Computed values

formula	case	functional	remark	total electron-impact ionization cross section at 100 eV [Å²]	total electron-impact ionization cross section at 200 eV [Å²]	total electron-impact ionization cross section at 500 eV [Å²]	total electron-impact ionization cross section at 1000 eV [Å²]
gaseous Ta(vinyl)F4	name: tetrafluoro(vinyl)tantalum	binary-encounter-Bethe (BEB) theory on G0W0 levels//ωB97X-D3(BJ)	not checked against measurements	13.3	11.6	7.42	4.66